First-principles data

| Formula | Symmetry | Case | Functional | Remark | Result |
|---|---|---|---|---|---|
| an isolated pair of neutral Ge and Y atoms | - | lowest electronic state found, relative to the separate atoms | scalar-relativistic Hartree-Fock | not checked against measurements | V(r = 2.2 Å) 0.614 eV |
| interstitial H near the interface of Al2O3 on GaN(0001) | - | 1.3 Å into the GaN from interface 1, the Ga face, (0001), of GaN against Al2O3, bonded to 1 N at charge +1, bonded to 1 Ga at charge -1 | TASK | one site in one model; a metastable level in HSE06; the H stays a proton, with its electrons on the stack's own atoms; the same calculation in HSE06 missed its lab check | defect transition level (+1/0) above E_V of GaN 2.57 eV |
| initially bare Si(100), with buckled dimers (p(2×2)), after adsorbing 1.7 Cl per nm² | - | reaction HCl(g) → Cl(surface) + 1/2 H2(g), 1.18 nm² cell | RPBE//r2SCAN+rVV10 | r2SCAN+rVV10 missed its lab check on metals | avg. reaction energy, zero to current coverage -1.47 eV |
| an isolated pair of neutral S and Ar atoms | - | lowest electronic state found, classical scattering by the repulsive part of the potential, S striking Ar at rest, by laboratory energy | scalar-relativistic r2SCAN | not checked against measurements | stopping cross section due to elastic nuclear collisions at 180 eV 298 eV Å²; stopping cross section due to elastic nuclear collisions at 541 eV 514 eV Å²; stopping cross section due to elastic nuclear collisions at 1803 eV 737 eV Å²; stopping cross section due to elastic nuclear collisions at 5408 eV 949 eV Å² |
| CH3Cl adsorbed on Cu(111) | - | - | detailed balance with unit sticking on optB88-vdW//rev-vdW-DF2 | the same calculation in rev-vdW-DF2 missed its lab check on binding energies | log10 of the desorption rate constant in s⁻¹ at 200 °C 11.1; log10 of the desorption rate constant in s⁻¹ at 300 °C 11.6; log10 of the desorption rate constant in s⁻¹ at 400 °C 11.9 |
| clean (110) surface of tungsten | - | HfCl4 adsorbed on a full inhibitor layer of CF3COOH (bound by CF3COOH → C2OF3* + O* + ½ H2; 3.4 per nm²), less one molecule per cell,, lateral cell area: 1.48 nm² | optB88-vdW//r2SCAN+rVV10 | not checked against measurements | molecular ΔE_ads (negative for binding) -1.23 eV |
| Ru(CO)3 + H2O → RuH(OH)(CO)3 (gas phase, oxidative addition) | - | - | transition-state theory with Eckart tunneling on PBE0-D3(BJ)//ωB97X-D3(BJ) | the same calculation in ωB97M-V missed its lab check on rates; overstated, as the saddle lies below the reactants; may be far slower at low pressure | log₁₀[k_∞(100 °C)/(cm³ molec⁻¹ s⁻¹)] -13.4; log₁₀[k_∞(200 °C)/(cm³ molec⁻¹ s⁻¹)] -13.4; log₁₀[k_∞(300 °C)/(cm³ molec⁻¹ s⁻¹)] -13.4; log₁₀[k_∞(400 °C)/(cm³ molec⁻¹ s⁻¹)] -13.3 |
| charge-compensated Sr-doped tetragonal Hf0.75Zr0.25O2 (P42/nmc) with Sr on 6.25% of cation sites and vacancies on 3.12% of O sites | - | zero pressure, one Hf23Zr7Sr2O62 SQS | DFT (r2SCAN) | the same calculation in r2SCAN+rVV10 missed its lab check; the tetragonal cell is distorted, and is tetragonal only on average; linear only in small fields | orientationally averaged static dielectric constant, clamped cell 30.2; lowest principal low-frequency permittivity at constant strain, electronic plus ionic 28.3; intermediate principal static dielectric constant (strain-clamped) 29.6; highest principal static relative permittivity at constant strain 32.9 |
| amorphous InGaZnO4 cooled from the melt at 3 K/ps | - | O atom (bonded to 1 In and 3 Zn at 1.90 to 2.32 Å), defect-free, melt-quenched sample 3 | r2SCAN with semicore states | such values missed their lab check; a learned potential made the glass | NQCC C_Q for ¹⁷O -1.40 MHz |
| *MoO2(NH) → *MoO2 + *NH on β-Mo2N(001) (Mo/N-terminated) | - | - | harmonic transition-state theory on optB88-vdW//rev-vdW-DF2 | the same calculation in rev-vdW-DF2 missed its lab check on barriers | 200 °C forward rate constant, log10(k/s⁻¹) 3.5; 300 °C forward rate constant, log10(k/s⁻¹) 5.2; 400 °C forward rate constant, log10(k/s⁻¹) 6.3; 300 °C reverse rate constant per site at unit coverages, log10(k/s⁻¹) 1.8 |
| Mo-substitutional Cu in freestanding ML 2H-MoTe2 | - | - | dielectric-dependent range-separated hybrid r2SCAN | the defect holds the carrier little better than the perfect sheet does; such values missed their lab check | (1-/2-) defect level above the top of the valence band 1.70 eV; (1-/2-) defect level below the bottom of the conduction band 0.20 eV; ε(-1/-2) − E_vac -3.70 eV |
| otherwise H-covered Si(001)-2×1 with rebonded SB steps | - | reaction Br* + H* → HBr(g) (recombinative desorption) at the two atoms of the upper terrace's last dimer (Ge-Br and Ge-H), 4.73 nm² cell | transition-state theory on HSE06-D3(BJ)//r2SCAN+rVV10 with a ωB97M-V cluster correction | r2SCAN+rVV10 missed its lab check on barriers; a lower path may exist; the products lie above the transition state; the saddle may be that of another motion | log10 of k in 1/s for the activated step at a temperature of 400 °C -1.1; log10 of k in 1/s for the activated step at a temperature of 600 °C 2.5; log10 of k in 1/s for the activated step at a temperature of 800 °C 4.7; log10 of k in 1/s for the activated step at a temperature of 1000 °C 6.3 |
| fourth intermediate in the aqueous cleavage of the Si-N bond of Si(NH2)3-NHSiH3 (a cluster model of silicon nitride) by water (helped by ethylenediamine) | - | 3 further explicit waters, etchant at 1 mol/L, associative path; at this point: adduct | B3LYP-D4/C-PCM | - | interatomic distance r(Si-N) for the bond to the departing group 2.009 Å; silicon–oxygen distance in the new bond 1.663 Å; entering group–reaction centre–leaving group bond angle 91 degrees |
| Y-O bond-breaking reaction in wet etching of Y silicate by aqueous HF (cluster model Y(OH)2(H2O)-OSi(OH)3) | - | 3 additional explicit water molecules, 1 M etchant, alternative to the lowest pathway found, incoming group binds to the metal first | PBE0-D3(BJ)/SMD//B3LYP-D4 | this method missed its lab check; the metal has fewer neighbors than in many solids, so may react far more easily than its film; the metal may hold too few waters; ωB97M-V's barriers on metals are below measured ones; forms with a further bridge, which can be much lower, were left out | Gibbs free energy of activation ΔG‡ at 25 °C for the greatest climb from the reactants or any previously reached minimum 45.1 kJ mol⁻¹ |
| the aqueous cleavage of the Si-O bond of Si(OH)F2-OSiH3 (a cluster model of SiO2) by NH2OH (by its O) | - | 3 further explicit waters, etchant at 1 mol/L, associative path | ωB97M-V/C-PCM//B3LYP-D4 | this method missed its lab check | ΔG‡ at 25 °C (maximum rise in G from the reactants or any prior on- or off-path minimum) 70.7 kJ mol⁻¹; log10 of the Eyring rate constant per bond (s⁻¹) at 25 °C and 1 M etchant 0.4 |
| a-SiO2 with an OH site density of 4.1 sites/nm² | - | tetrakis(dimethylamido)molybdenum adsorbed on a full inhibitor layer of (dimethylamino)trimethylsilane (bound by SiMe3(NMe2) + H* → SiC3H9* + C2H7N; 2.8 per nm²), lateral cell area: 1.45 nm² | HSE06-D3(BJ)//r2SCAN+rVV10 | not checked against measurements; one patch of a glass that a learned potential made; the slab has a lower form | molecular ΔE_ads (negative for binding) -0.58 eV |
| dissociative electron attachment to gas-phase Rh(OAc) giving Rh⁻ + OAc | - | - | PBE0-D3(BJ)//ωB97X-D3(BJ) | not checked against measurements; an atom's spin-orbit lowering may be too small | thermochemical reaction threshold ΔE(0 K) 2.47 eV |
| pair of neutral Ne and Ga atoms in vacuum | - | energies in the center-of-mass system, classical scattering by the repulsive branch of the lowest state identified | scalar-relativistic MP2 | not checked against measurements | momentum-transfer cross section at 100 eV 2.70 Å² |
| SiH3(NMe2) adsorbed on a free monolayer of MoS2, with one top S in 16 missing | - | coverage 0.72 per nm², intact | r2SCAN+rVV10 | - | closest-contact distance between adsorbate Si and surface S atoms not bonded to each other 3.74 Å; largest adsorption-induced change in Si-H bond length 0.012 Å |
| cubic Ta | Im-3m | (110) biaxial tension, equal in-plane strains, zero out-of-plane normal stress | DFT (PBEsol) | - | mean in-plane Cauchy stress at a biaxial strain of 0.8% 2.27 GPa; mean in-plane Cauchy stress at a biaxial strain of 2% 5.16 GPa; mean in-plane Cauchy stress at a biaxial strain of 4% 8.44 GPa; mean in-plane Cauchy stress at a biaxial strain of 6% 11.1 GPa |
| interstitial H in amorphous In-Ga-Zn-O with an In:Ga:Zn atomic ratio of 4:2:3 | - | sample #1, 168 atoms | r2SCAN + transition-state theory | a learned potential made the glass; the activation energy is too high, to judge by measurements | activation energy for defect diffusion (charge +1, 100–400 °C) 1.40 eV; log10 of the Arrhenius prefactor of the diffusivity in cm²/s for charge +1 between 100 and 400 °C -0.8 |
| bare MgO(100) | - | O atom (bonded to 2 H, and to Mg of the surface; donating an H bond to O) of intact adsorbed H2O, coverage 0.71 per nm² | r2SCAN+rVV10 | - | shortest O-H bond distance 0.96 Å; distance from O to its farthest bonded H neighbor 1.00 Å; adsorbate–substrate bond distance d(O–Mg) 2.19 Å; H···O distance of the donated hydrogen bond 1.76 Å; height relative to the topmost heavy atom of the surface before adsorption 2.2 Å |
| gas-phase DEA reaction Si(CF3)F + e⁻ → Si(CF3) + F⁻ | - | - | B2GP-PLYP-D3(BJ)//ωB97X-D3(BJ) | not checked against measurements | thermochemical reaction threshold ΔE(0 K) 2.84 eV |
| monoclinic HfO2 | P21/c | Nb on Hf's site next to a vacancy of O, on the O site with 3 Hf neighbours at a mean 2.08 Å, net spin 1 μB at charge +2 and 0 μB at charge +1 | hybrid DFT (HSE06) | a lower electronic state was found; such barriers missed their lab check, and real ones can be far lower | ΔE_b for electron capture, q = +2 (classical, from potential energy curves along the configuration coordinate) 0.38 eV; Marcus activation energy for electron capture by the defect in charge state +2 0.34 eV |
| the reaction MoO* → Mo* + O* on Mo(110) precovered with 10.7 O per nm² | - | 1.12 nm² cell | r2SCAN+rVV10//rev-vdW-DF2 | the same calculation in rev-vdW-DF2 missed its lab check on clean surfaces' barriers; the layer rearranges into a higher form than its reference, and a lower one may exist; an adsorbed state may be short-lived; the layer has a lower arrangement that the search missed; the saddle has no imaginary mode on a rigid slab | barrier height from the adsorbed reactant to the transition state 1.00 eV |
| amorphous In-Zn oxide (In:Zn = 5:1) | - | O atom (bonded to 4 In; 2.54 Å from the defect) at interstitial H (charge -1; as H on metal; nearest metals In at 2.0 Å, In at 2.0 Å, In at 2.7 Å, In at 3.1 Å and In at 3.2 Å) | DFT (r2SCAN) | such values missed their lab check; a learned potential made the glass; usually not the lowest form at this charge; includes a lasting rearrangement of the glass; the sign means little, as η is near 1 | NQCC C_Q for ¹⁷O 2.31 MHz; quadrupolar asymmetry 0.90 |
| ZrO2 with the monoclinic P21/c structure, Mg acceptors on 3.12% of the cation sublattice, O-site vacancies (1.56%) providing charge compensation | - | Zr31MgO63 SQS supercell, one configuration, matched to the polar phase's (001) plane at 0% biaxial strain, own lowest-energy orientation | r2SCAN+rVV10 | - | unit-cell angle β 98.6 degrees; unit-cell volume per cation site 34.78 Å³; mean of the two in-plane normal stresses (positive in tension) -0.9 GPa |
| rutile TiO2 with 2 Al_Ti and 1 V_O per 8-f.u. cell | - | (001) film, biaxial strain ε = -2%, minimum-energy configuration among those sampled, Cm space group | DFT-LDA | not checked against measurements | calculated bandgap energy 2.19 eV |
| w-Al0.75Sc0.25N with 18.8% Ge and 6.25% compensating vacancies on the cation sublattice | - | 0 GPa, one Al24Sc12Ge9N48 quasirandom supercell, lowest of the unconstrained ferroelectric switching paths found, 48 formula units | HSE06 on r2SCAN+rVV10 geometries | - | calculated bandgap energy (at the transition state) 3.53 eV |
| second transition state in the aqueous cleavage of the Hf-O bond of Hf(OH)3-OTi(OH)3 (a cluster model of doped or mixed HfO2) by H2O2 (keeping its O-O bond) | - | 3 further explicit waters, etchant at 1 mol/L, a path on which the metal first binds the new group; at this point: Hf-O forms and 2 H transfers | ωB97M-V/SMD//B3LYP-D4 | - | Wiberg bond order between the central Hf and the leaving O 0.54; net atomic charge of the hafnium centre from intrinsic atomic orbitals 1.69 e; IAO partial charge of the leaving oxygen atom -0.85 e; Wiberg bond index (WBI) for the incipient Hf–O bond 0.53 |
| amorphous Ga2O3 | - | O atom (bonded to 4 Ga; 2.92 Å from the defect) at an O vacancy holding two H (charge +2; as one H on metal and a hydroxyl; the missing O was bonded to 3 Ga; nearest metals Ga at 1.8 Å, Ga at 1.9 Å, Ga at 2.4 Å, Ga at 3.1 Å and Ga at 3.5 Å) | LAK on r2SCAN geometries | such values missed their lab check; a learned potential made the glass | NQCC C_Q for ¹⁷O 2.53 MHz |
| amorphous WO3 with 4.1 OH per nm² (a model of tungsten's native oxide), carrying the product of O-H* + Ru(EtCp)2 → O-Ru(EtCp)* + EtCpH | - | reaction Ru(EtCp)* + H2 → RuH(EtCp)* + H* (with that H on an atom that held the fragment), 1.46 nm² surface unit cell, gas-phase pressure of 10 Pa | transition-state theory on optB88-vdW//r2SCAN+rVV10 | not checked against measurements; may be too low, as electrons probably enter the slab's coarsely sampled conduction band; one patch of a glass that a learned potential made | activation energy for reaction out of the adsorbed state from the Arrhenius equation at 250 °C 1.21 eV; base-10 logarithm of the unimolecular rate constant from the adsorbed state in s⁻¹ at 250 °C 1.4; log10(k_−1/s⁻¹) for the reverse step at 250 °C 9.0; log10 of the forward rate per site in s⁻¹ at 250 °C, ignoring the reverse reaction -6.4 |